Computed values

We ran DFT (PBEsol) on the band of the C-H stretch of CH2 bonded to two C (the lower in wavenumber of 2 such; one mode per cell) at the reacting site after the step Ru(chd)(CO)3 → Ru(chd)(CO)2* + CO (chd = 1,3-cyclohexadiene) on (101)-oriented alpha-cristobalite SiO₂ with 4.9 Q3 Si-OH surface sites per nm² (simulation cell of 1.6 nm²) (remark: not checked against measurements; the product may have lower forms) and found that its infrared intensity per cell for polarization perpendicular to the surface is 2.2 km/mol.